r²SCAN on HSE06 geometries predicts that Hf on La's site next to interstitial H in hexagonal La2O3 in P-3m1 (charge -1, spin 1/2, about Cs symmetry) (remark: a lower, rearranged state exists; the cell is far too small for this state) has a net spin on all the H atoms of 0.00 electrons, a net spin on all the Hf atoms of 0.00 electrons, a net spin on all the La atoms of 0.56 electrons and a net spin on all the O atoms of 0.44 electrons.